compound & space group & system & theory & electronic density of states near the Fermi level (within about 0.2 eV) [states/eV per atom] \\
\hline
Sc4Pt2AgZn & R-3m & (11-20) surface, 4.7 Å film & HSE06 & 0.650 \\